Calculated properties

HSE06 gives the Ru_Ga defect in 3C-gallium monophosphide (defect charge of +1) (remark: from a small supercell, whose images affect the defect strongly) an on-site force constant of Ru (in any direction) of 19.0 eV/Å².